Calculated properties

With r2SCAN+rVV10 with HSE06 band edges, we obtain for Fm-3m CaO(100) on P-3m1 CaMg2Sb2(0001) a valence offset (film less substrate) of -2.79 eV and a conduction offset (film less substrate) of 1.35 eV.

Calculations on C15 YRh₂(100) covered by tetragonal TiAl(001), fit 2 with r2SCAN+rVV10 yield a work of separation of 4.55 J/m², a shortest distance across of 2.33 Å and a contact potential of 0.154 eV.

Calculations on Cmcm ZrSi2(001) on P21/c ZrO2(110) with r2SCAN+rVV10 yield a shortest distance across of 1.68 Å and an interface dipole of 1.42 eV.

With r2SCAN with hybrid band edges, we obtain for amorphous LaNbO₄ deposited on GaN (remark: a learned potential made the glass; this method failed a lab check: barrier for electrons) an electron barrier of 1.34 eV.